Relaxed structures from a DFT study of C on Si's site at the Si core of the Frank partial of vacancy type in SiC (P63mc)

They can include metastable forms and reference structures, such as a clean host or a free molecule. Learned potentials proposed many of the starting structures, and made any amorphous part.

The defect in the dipole's cell (C361Si359, charge +1, net moment 1 μB), relaxed in r2SCAN:
720
Lattice="15.9459 -19.0004 0.0069 16.0182 19.0004 0.1043 0 0 12.3107" pbc="T T T"
Si 19.472 -8.432 0.046
C 14.195 -6.488 0.046
C 21.251 -8.992 0.051
Si 24.796 -8.04 0.068
C 19.48 -6.542 0.064
Si 15.98 -5.929 0.06
Si 21.234 -5.865 0.067
C 16.029 -4.057 0.089
C 21.25 -3.996 0.083
C 10.71 -3.709 0.062
Si 17.79 -3.438 0.089
Si 12.549 -3.337 0.092
C 17.867 -1.562 0.111
Si 16.125 -0.935 0.129
C 16.116 0.931 0.147
C 8.989 2.864 0.116
C 14.29 3.411 0.144
C 19.467 3.431 0.118
Si 10.732 3.745 0.145
Si 21.227 3.975 0.094
Si 16.023 4.061 0.127
C 10.687 5.604 0.11
Si 7.116 5.747 0.065
C 21.269 5.828 0.107
C 16.007 5.932 0.108
Si 12.455 6.375 0.11
Si 17.763 6.578 0.098
C 7.125 7.655 0.065
C 12.466 8.254 0.093
C 17.766 8.465 0.085
Si 10.657 8.681 0.086
Si 15.988 9.081 0.087
C 10.661 10.564 0.07
C 12.694 -1.511 0.166
Si 10.982 -0.871 0.222
Si 21.352 -0.89 0.158
Si 14.38 1.552 0.178
Si 19.471 1.58 0.161
C 11.047 0.918 0.278
Si 9.225 1.023 0.39
C 21.285 1.006 0.38
Si 6.356 0.231 1.225
C 7.999 -3.32 1.408
Si 4.457 -2.306 1.426
C 4.492 -0.357 1.354
Si 0.787 0.325 1.446
C 16.779 -16.752 1.485
C 18.615 -14.199 1.526
C 13.223 -14.042 1.517
Si 15.026 -13.489 1.524
Si 20.405 -13.516 1.55
C 15.036 -11.57 1.547
C 9.704 -11.135 1.527
Si 13.281 -10.825 1.542
C 7.941 -8.397 1.507
Si 11.512 -8.152 1.542
C 6.164 -5.678 1.482
Si 7.969 -5.226 1.466
C 2.628 -2.902 1.457
C 6.349 2.286 1.481
Si 2.663 2.879 1.478
C 20.399 -11.585 1.575
Si 18.606 -10.994 1.563
C 18.597 -9.093 1.579
C 13.264 -8.933 1.557
C 23.923 -8.745 1.604
Si 16.828 -8.456 1.575
Si 22.117 -8.303 1.595
C 16.842 -6.566 1.597
C 22.116 -6.432 1.605
C 11.519 -6.269 1.557
Si 18.607 -5.937 1.604
Si 13.338 -5.833 1.587
Si 23.863 -5.705 1.606
C 18.642 -4.062 1.625
C 13.398 -3.983 1.627
C 23.839 -3.879 1.608
Si 15.181 -3.418 1.633
Si 20.39 -3.414 1.623
Si 9.818 -3.012 1.604
Si 25.492 -2.965 1.606
C 29.104 -2.931 1.594
C 20.468 -1.554 1.641
Si 24.188 -1.1 1.601
C 30.883 -0.306 1.573
C 25.025 0.551 1.569
Si 27.114 0.566 1.584
C 27.339 2.522 1.603
Si 29.178 3.024 1.603
C 21.991 3.119 1.649
Si 8.038 3.307 1.63
Si 23.834 3.679 1.613
C 8.028 5.218 1.616
C 23.877 5.551 1.617
C 18.632 5.939 1.641
Si 25.721 5.959 1.621
Si 9.775 6.097 1.642
Si 15.121 6.539 1.646
Si 20.407 6.506 1.633
C 9.795 7.982 1.627
Si 7.98 8.375 1.606
C 15.121 8.424 1.629
C 20.415 8.384 1.621
Si 23.985 8.712 1.619
Si 13.326 8.942 1.629
Si 18.652 9.078 1.622
C 13.318 10.841 1.613
C 18.641 10.975 1.609
Si 11.509 11.297 1.608
Si 22.2 11.412 1.606
Si 16.857 11.634 1.608
C 11.495 13.213 1.6
C 16.841 13.555 1.594
Si 13.216 14.087 1.597
Si 18.639 14.173 1.585
Si 14.968 16.754 1.578
C 15.278 -1.552 1.672
Si 13.549 -0.915 1.704
Si 18.708 -0.944 1.653
C 13.57 0.927 1.734
C 18.652 0.925 1.675
Si 16.923 1.565 1.687
C 21.628 1.657 1.667
C 11.678 3.321 1.696
C 16.885 3.441 1.669
Si 13.406 3.991 1.681
Si 18.621 4.075 1.658
C 13.37 5.842 1.653
C 9.952 -1.18 1.791
Si 11.828 1.506 1.793
C 8.767 -0.07 2.04
C 7.285 -0.56 2.609
Si 7.181 -2.511 2.902
Si 3.566 0.306 2.927
C 14.034 -16.691 3.03
Si 15.872 -16.096 3.03
Si 8.844 -7.854 3.044
C 8.832 -5.955 3.022
Si 5.312 -4.948 3.013
C 5.346 -3.004 2.974
C 1.717 -0.324 2.971
C 21.307 1.007 2.963
C 3.585 2.238 3.007
Si 5.404 2.909 3.029
C 15.91 -14.171 3.057
Si 17.711 -13.554 3.068
Si 12.374 -13.301 3.058
C 17.715 -11.634 3.096
C 12.375 -11.389 3.076
Si 15.94 -10.968 3.09
Si 21.263 -10.883 3.122
Si 10.626 -10.582 3.065
C 15.935 -9.072 3.108
C 21.251 -8.992 3.129
C 10.595 -8.689 3.071
Si 14.177 -8.366 3.101
Si 19.472 -8.432 3.124
Si 24.796 -8.039 3.144
C 14.196 -6.488 3.124
C 19.48 -6.541 3.141
C 24.798 -6.166 3.143
Si 15.981 -5.929 3.138
Si 21.234 -5.864 3.146
Si 10.66 -5.574 3.094
Si 26.52 -5.269 3.143
C 10.71 -3.71 3.139
C 26.489 -3.337 3.14
Si 28.152 -2.336 3.13
C 23.146 -1.408 3.149
Si 21.359 -0.885 3.121
C 28.031 -0.267 3.107
Si 29.956 0.359 3.109
C 5.381 4.873 3.081
Si 7.116 5.747 3.143
C 7.125 7.656 3.142
C 10.661 10.564 3.147
C 21.303 10.841 3.147
Si 14.173 11.553 3.148
Si 19.537 11.586 3.145
C 14.146 13.495 3.136
C 19.528 13.505 3.127
Si 15.928 14.188 3.131
C 15.901 16.118 3.115
Si 17.727 16.751 3.099
C 16.03 -4.057 3.167
C 21.252 -3.994 3.156
Si 17.792 -3.437 3.169
Si 12.548 -3.337 3.17
Si 22.986 -3.313 3.151
C 17.871 -1.561 3.196
C 12.694 -1.511 3.247
Si 16.128 -0.935 3.213
C 16.123 0.931 3.238
Si 19.488 1.579 3.182
C 8.989 2.864 3.194
C 24.68 3.081 3.168
Si 26.537 3.321 3.152
C 14.291 3.41 3.224
C 19.471 3.43 3.195
Si 10.732 3.745 3.224
Si 21.233 3.969 3.203
Si 16.025 4.061 3.21
C 26.588 5.236 3.16
C 10.687 5.604 3.189
C 21.272 5.824 3.159
C 16.007 5.932 3.188
Si 23.067 6.307 3.159
Si 12.455 6.375 3.189
Si 17.764 6.577 3.181
C 23.072 8.184 3.155
C 12.466 8.254 3.171
C 17.766 8.465 3.164
Si 10.657 8.682 3.164
Si 21.32 8.951 3.157
Si 15.988 9.081 3.165
C 15.973 10.982 3.15
Si 10.982 -0.871 3.301
Si 24.473 1.268 3.288
Si 14.385 1.551 3.265
C 11.047 0.917 3.359
Si 9.225 1.023 3.469
Si 6.355 0.231 4.303
C 4.492 -0.357 4.431
Si 7.969 -5.226 4.543
C 7.999 -3.32 4.485
C 2.627 -2.901 4.534
Si 4.457 -2.305 4.503
Si 0.791 0.325 4.521
C 16.782 -16.751 4.562
C 18.616 -14.198 4.603
C 13.231 -14.035 4.594
Si 15.031 -13.485 4.601
Si 20.405 -13.516 4.627
C 15.039 -11.567 4.624
C 9.728 -11.102 4.607
Si 18.606 -10.993 4.641
Si 13.282 -10.823 4.618
C 13.264 -8.931 4.633
C 7.942 -8.393 4.583
Si 11.511 -8.151 4.617
C 11.519 -6.269 4.633
C 6.164 -5.677 4.559
C 30.893 -0.305 4.645
Si 22.232 1.532 4.609
C 6.348 2.286 4.559
Si 2.665 2.88 4.555
C 20.4 -11.585 4.652
C 18.598 -9.092 4.657
C 23.923 -8.744 4.681
Si 16.83 -8.453 4.653
Si 22.116 -8.302 4.673
C 16.847 -6.561 4.674
C 22.116 -6.431 4.684
Si 18.613 -5.928 4.682
Si 13.338 -5.833 4.664
Si 23.865 -5.71 4.683
C 13.399 -3.983 4.705
C 18.655 -4.048 4.701
C 23.843 -3.888 4.684
Si 15.182 -3.418 4.712
Si 20.406 -3.38 4.69
Si 9.817 -3.012 4.682
Si 25.5 -2.982 4.681
C 29.11 -2.932 4.668
C 20.516 -1.495 4.692
Si 24.239 -1.107 4.683
Si 18.743 -0.933 4.726
C 25.35 0.423 4.681
Si 27.238 0.519 4.673
C 18.736 0.933 4.743
C 27.373 2.52 4.681
Si 29.194 3.031 4.681
Si 8.037 3.308 4.708
C 16.896 3.44 4.748
C 22.1 3.369 4.718
Si 23.882 3.812 4.703
Si 18.634 4.063 4.744
C 8.028 5.219 4.694
C 23.933 5.649 4.701
C 13.37 5.842 4.731
C 18.639 5.932 4.719
Si 25.753 6.005 4.702
Si 9.774 6.097 4.72
Si 15.121 6.539 4.725
Si 20.414 6.497 4.711
C 9.795 7.982 4.705
Si 7.98 8.376 4.684
C 15.121 8.424 4.707
C 20.419 8.38 4.696
Si 23.991 8.718 4.695
Si 13.326 8.942 4.707
Si 18.654 9.076 4.699
C 13.318 10.842 4.69
C 18.642 10.974 4.686
Si 11.509 11.299 4.685
Si 22.201 11.413 4.683
Si 16.857 11.634 4.686
C 11.495 13.216 4.676
C 16.841 13.556 4.672
Si 13.217 14.088 4.673
Si 18.638 14.174 4.663
Si 14.973 16.755 4.654
C 15.281 -1.553 4.752
Si 13.551 -0.916 4.784
C 13.573 0.926 4.815
Si 16.972 1.568 4.762
C 11.68 3.321 4.774
Si 13.408 3.991 4.761
C 9.952 -1.181 4.87
Si 11.83 1.506 4.873
C 8.767 -0.07 5.117
C 7.284 -0.561 5.686
Si 7.181 -2.511 5.98
C 1.718 -0.323 6.05
Si 3.566 0.307 6.005
C 14.048 -16.689 6.11
Si 15.878 -16.094 6.109
C 15.914 -14.169 6.135
Si 17.713 -13.552 6.146
Si 12.385 -13.295 6.138
Si 10.637 -10.567 6.147
Si 8.845 -7.851 6.122
C 8.832 -5.952 6.099
Si 5.312 -4.947 6.091
C 5.345 -3.003 6.052
C 3.586 2.239 6.085
Si 5.404 2.91 6.107
C 17.716 -11.633 6.173
C 12.382 -11.383 6.156
Si 15.942 -10.965 6.168
Si 21.263 -10.881 6.2
C 15.935 -9.069 6.185
C 21.251 -8.991 6.207
C 10.599 -8.678 6.153
Si 14.177 -8.365 6.179
Si 19.472 -8.429 6.201
Si 24.797 -8.039 6.222
C 14.197 -6.486 6.201
C 19.482 -6.537 6.218
C 24.799 -6.165 6.222
Si 15.983 -5.926 6.216
Si 21.234 -5.853 6.221
Si 10.661 -5.573 6.172
Si 26.523 -5.267 6.223
C 16.037 -4.054 6.244
C 21.254 -3.977 6.231
C 10.71 -3.709 6.217
Si 17.801 -3.43 6.245
Si 12.549 -3.337 6.248
Si 22.999 -3.314 6.226
C 26.497 -3.332 6.22
Si 28.172 -2.335 6.212
C 23.179 -1.416 6.224
Si 21.391 -0.894 6.246
C 28.111 -0.272 6.199
Si 29.984 0.355 6.197
C 21.358 0.936 6.247
Si 24.609 1.242 6.198
C 24.704 3.085 6.227
Si 26.562 3.327 6.226
C 5.381 4.874 6.159
C 26.601 5.247 6.236
Si 7.116 5.748 6.221
C 21.281 5.842 6.25
Si 23.075 6.335 6.238
C 7.125 7.657 6.22
C 23.075 8.204 6.236
C 12.466 8.254 6.249
C 17.768 8.464 6.241
Si 10.657 8.682 6.241
Si 21.321 8.955 6.234
Si 15.989 9.08 6.242
C 10.661 10.565 6.225
C 21.302 10.844 6.223
C 15.973 10.982 6.228
Si 14.173 11.553 6.226
Si 19.537 11.587 6.222
C 14.146 13.495 6.214
C 19.527 13.507 6.205
Si 15.928 14.189 6.209
C 15.903 16.118 6.194
Si 17.728 16.752 6.177
C 17.89 -1.554 6.268
C 12.694 -1.512 6.324
Si 16.144 -0.935 6.286
C 16.15 0.932 6.307
Si 14.402 1.551 6.337
Si 19.595 1.559 6.283
C 8.989 2.864 6.272
C 14.297 3.41 6.301
C 19.502 3.424 6.272
Si 10.732 3.745 6.301
Si 21.259 3.98 6.269
Si 16.031 4.059 6.287
C 10.687 5.605 6.266
C 16.01 5.931 6.264
Si 12.454 6.376 6.266
Si 17.768 6.575 6.258
Si 10.982 -0.871 6.378
C 11.047 0.917 6.437
Si 9.224 1.023 6.547
Si 6.354 0.231 7.38
C 4.491 -0.356 7.51
C 16.784 -16.75 7.642
C 6.164 -5.676 7.637
Si 7.969 -5.226 7.621
C 7.999 -3.32 7.563
C 2.627 -2.9 7.613
Si 4.457 -2.305 7.582
Si 0.795 0.326 7.605
C 6.348 2.286 7.636
Si 2.665 2.88 7.634
C 18.617 -14.197 7.681
C 13.236 -14.033 7.673
Si 15.035 -13.483 7.679
Si 20.405 -13.515 7.705
C 15.041 -11.566 7.702
C 20.4 -11.584 7.73
C 9.73 -11.097 7.683
Si 18.607 -10.992 7.718
Si 13.286 -10.82 7.698
C 18.598 -9.09 7.735
C 13.265 -8.929 7.712
Si 16.829 -8.452 7.731
C 7.944 -8.387 7.663
Si 22.115 -8.298 7.75
Si 11.513 -8.147 7.698
C 11.52 -6.265 7.712
Si 13.34 -5.832 7.742
C 30.906 -0.304 7.734
C 25.366 0.427 7.696
Si 27.254 0.521 7.732
Si 18.638 14.175 7.741
Si 14.977 16.756 7.736
C 23.922 -8.742 7.759
C 16.846 -6.561 7.752
C 22.115 -6.425 7.76
Si 18.612 -5.928 7.76
Si 23.866 -5.709 7.761
C 18.654 -4.051 7.779
C 13.402 -3.982 7.782
C 23.847 -3.888 7.764
Si 15.186 -3.416 7.787
Si 20.405 -3.385 7.778
Si 9.817 -3.013 7.759
Si 25.504 -2.98 7.763
C 29.114 -2.935 7.752
C 15.287 -1.551 7.825
C 20.517 -1.517 7.796
Si 24.251 -1.102 7.753
Si 18.753 -0.928 7.807
C 18.743 0.938 7.829
Si 16.987 1.567 7.839
C 27.382 2.524 7.759
Si 29.2 3.033 7.759
Si 8.037 3.308 7.785
C 16.902 3.44 7.823
C 22.103 3.354 7.811
Si 23.884 3.805 7.77
Si 13.409 3.99 7.836
Si 18.645 4.058 7.811
C 8.027 5.219 7.772
C 23.936 5.648 7.768
C 13.371 5.841 7.808
C 18.642 5.931 7.795
Si 25.756 6.008 7.776
Si 9.774 6.098 7.797
Si 15.122 6.539 7.8
Si 20.415 6.508 7.786
C 9.794 7.983 7.782
Si 7.979 8.377 7.761
C 15.122 8.424 7.784
C 20.417 8.388 7.775
Si 23.994 8.726 7.774
Si 13.327 8.943 7.784
Si 18.654 9.079 7.776
C 13.318 10.843 7.768
C 18.641 10.976 7.764
Si 11.509 11.299 7.763
Si 22.2 11.414 7.761
Si 16.857 11.635 7.764
C 11.495 13.217 7.756
C 16.84 13.557 7.75
Si 13.219 14.087 7.753
C 9.951 -1.181 7.946
Si 13.555 -0.916 7.858
C 13.58 0.926 7.886
Si 11.834 1.506 7.947
Si 22.241 1.505 7.905
C 11.681 3.32 7.85
C 8.765 -0.071 8.195
C 7.284 -0.561 8.764
C 5.346 -3.003 9.13
Si 7.181 -2.511 9.057
C 1.718 -0.323 9.132
Si 3.566 0.307 9.086
Si 24.517 1.263 9.116
C 14.044 -16.689 9.19
Si 15.876 -16.094 9.188
C 15.912 -14.169 9.214
Si 17.713 -13.553 9.224
Si 12.384 -13.294 9.214
C 12.382 -11.383 9.233
Si 15.941 -10.966 9.247
Si 10.637 -10.568 9.224
C 10.598 -8.678 9.232
Si 8.845 -7.851 9.203
C 8.832 -5.952 9.179
Si 5.312 -4.948 9.169
C 3.585 2.239 9.164
Si 5.404 2.91 9.185
C 5.381 4.873 9.237
C 17.716 -11.633 9.251
Si 21.263 -10.882 9.277
C 15.935 -9.07 9.264
C 21.251 -8.991 9.283
Si 14.177 -8.365 9.258
Si 19.472 -8.429 9.279
Si 24.797 -8.039 9.301
C 14.197 -6.487 9.28
C 19.481 -6.538 9.297
C 24.799 -6.166 9.301
Si 15.983 -5.927 9.293
Si 21.233 -5.854 9.302
Si 10.661 -5.574 9.251
Si 26.522 -5.268 9.303
C 16.036 -4.055 9.322
C 21.252 -3.98 9.319
C 10.71 -3.709 9.295
Si 17.799 -3.431 9.322
Si 12.549 -3.337 9.324
Si 22.995 -3.314 9.302
C 26.495 -3.335 9.303
Si 28.167 -2.335 9.291
C 17.888 -1.555 9.345
C 23.167 -1.416 9.298
C 28.09 -0.271 9.277
Si 29.975 0.356 9.277
C 8.989 2.863 9.348
C 24.703 3.093 9.295
Si 26.553 3.327 9.301
Si 21.25 3.991 9.339
C 26.602 5.248 9.311
C 10.687 5.605 9.343
Si 7.116 5.748 9.298
C 21.277 5.849 9.327
C 16.01 5.931 9.34
Si 23.074 6.333 9.308
Si 12.455 6.375 9.343
Si 17.767 6.575 9.33
C 7.125 7.657 9.298
C 23.075 8.204 9.31
C 12.466 8.254 9.326
C 17.768 8.465 9.318
Si 10.657 8.682 9.319
Si 21.32 8.955 9.312
Si 15.989 9.08 9.32
C 10.661 10.565 9.303
C 21.302 10.844 9.302
C 15.973 10.982 9.306
Si 14.173 11.553 9.305
Si 19.537 11.587 9.3
C 14.146 13.495 9.294
C 19.527 13.507 9.283
Si 15.928 14.189 9.288
C 15.902 16.118 9.276
Si 17.728 16.752 9.257
C 12.694 -1.511 9.398
Si 16.141 -0.934 9.362
Si 21.376 -0.9 9.357
C 16.146 0.932 9.381
Si 14.399 1.551 9.412
Si 19.564 1.56 9.387
C 14.296 3.41 9.377
C 19.495 3.426 9.355
Si 10.732 3.745 9.377
Si 16.03 4.059 9.358
Si 10.982 -0.871 9.454
C 11.046 0.917 9.51
C 21.305 0.931 9.463
Si 9.225 1.023 9.623
Si 6.355 0.231 10.459
C 7.999 -3.32 10.641
C 4.492 -0.357 10.588
C 16.78 -16.752 10.721
C 7.942 -8.393 10.742
C 6.164 -5.677 10.715
Si 7.97 -5.226 10.7
C 2.627 -2.901 10.691
Si 4.457 -2.305 10.66
Si 0.788 0.325 10.685
C 25.26 0.455 10.716
C 6.349 2.286 10.714
Si 2.664 2.88 10.713
C 18.615 -14.198 10.759
C 13.228 -14.037 10.751
Si 15.029 -13.486 10.757
Si 20.405 -13.516 10.783
C 15.038 -11.568 10.781
C 20.399 -11.585 10.808
C 9.727 -11.102 10.758
Si 18.606 -10.993 10.796
Si 13.282 -10.823 10.777
C 18.597 -9.092 10.812
C 13.263 -8.931 10.791
C 23.923 -8.744 10.837
Si 16.829 -8.454 10.809
Si 22.116 -8.303 10.827
Si 11.511 -8.152 10.778
C 16.845 -6.562 10.83
C 22.116 -6.432 10.837
C 11.518 -6.269 10.792
Si 18.611 -5.93 10.838
Si 13.338 -5.833 10.82
Si 23.864 -5.71 10.84
C 23.841 -3.887 10.844
Si 9.818 -3.012 10.837
Si 25.497 -2.98 10.843
C 29.107 -2.931 10.833
Si 24.227 -1.109 10.822
C 30.886 -0.305 10.817
Si 27.185 0.53 10.788
C 27.361 2.519 10.834
Si 29.186 3.028 10.835
Si 23.879 3.808 10.833
C 8.028 5.218 10.849
C 23.93 5.647 10.84
Si 25.752 6.004 10.85
Si 7.98 8.375 10.839
C 13.318 10.842 10.846
C 18.641 10.975 10.842
Si 11.509 11.298 10.841
Si 22.201 11.413 10.839
Si 16.857 11.634 10.842
C 11.494 13.215 10.835
C 16.841 13.556 10.828
Si 13.216 14.088 10.833
Si 18.638 14.174 10.819
Si 14.97 16.755 10.816
C 18.651 -4.051 10.859
C 13.398 -3.983 10.859
Si 15.182 -3.418 10.864
Si 20.4 -3.386 10.867
C 15.28 -1.552 10.899
C 20.503 -1.505 10.903
Si 13.55 -0.916 10.933
Si 18.733 -0.935 10.891
C 18.709 0.932 10.921
Si 16.956 1.568 10.923
Si 8.038 3.307 10.862
C 11.679 3.321 10.927
C 16.891 3.441 10.901
C 22.09 3.377 10.887
Si 13.407 3.991 10.912
Si 18.628 4.066 10.881
C 13.37 5.842 10.884
C 18.636 5.935 10.873
Si 9.775 6.097 10.875
Si 15.121 6.539 10.877
Si 20.411 6.502 10.864
C 9.795 7.982 10.859
C 15.122 8.424 10.861
C 20.418 8.383 10.856
Si 23.991 8.718 10.853
Si 13.326 8.942 10.861
Si 18.654 9.077 10.854
C 9.952 -1.181 11.024
C 13.571 0.926 10.96
Si 11.829 1.506 11.022
Si 22.17 1.548 11.078
C 8.767 -0.07 11.272
C 7.285 -0.561 11.842
Si 7.181 -2.511 12.135
Si 5.313 -4.948 12.247
C 5.346 -3.004 12.208
C 1.717 -0.324 12.208
Si 3.566 0.306 12.162
Si 24.431 1.278 12.166
C 3.585 2.238 12.241
C 14.03 -16.691 12.268
Si 15.87 -16.097 12.265
C 15.908 -14.172 12.292
Si 17.711 -13.554 12.302
Si 12.373 -13.301 12.294
C 17.714 -11.635 12.329
C 12.374 -11.389 12.312
Si 15.94 -10.968 12.324
Si 10.626 -10.582 12.305
C 15.934 -9.072 12.341
C 10.595 -8.689 12.312
Si 14.177 -8.367 12.335
Si 8.844 -7.855 12.281
C 8.832 -5.955 12.257
Si 10.66 -5.574 12.329
Si 5.404 2.909 12.263
C 5.381 4.873 12.314
Si 17.727 16.75 12.334
Si 21.263 -10.883 12.355
C 24.797 -6.166 12.379
Si 26.518 -5.271 12.381
Si 22.983 -3.313 12.379
C 26.486 -3.34 12.381
Si 28.144 -2.335 12.369
C 23.139 -1.408 12.377
C 27.999 -0.265 12.359
Si 29.945 0.361 12.358
C 24.677 3.083 12.358
Si 26.53 3.321 12.373
C 26.587 5.235 12.388
Si 23.066 6.306 12.389
C 23.072 8.184 12.391
Si 21.32 8.951 12.391
C 21.303 10.841 12.38
C 15.973 10.982 12.383
Si 14.173 11.553 12.382
Si 19.537 11.585 12.378
C 14.146 13.494 12.371
C 19.528 13.505 12.36
Si 15.928 14.188 12.365
C 15.901 16.117 12.352
